At the MACE-MPA-0+D3(BJ) (machine-learned potential) level, C₁₀H₈N₂S (P1̄, triclinic) (at 3 GPa) (remark: doubtful: it relaxed to a cell whose proportions differ from the given one's by over 8%) shows a frequency of the lowest Γ-point optical mode (negative values denote imaginary frequencies) of 57.40 cm^-1.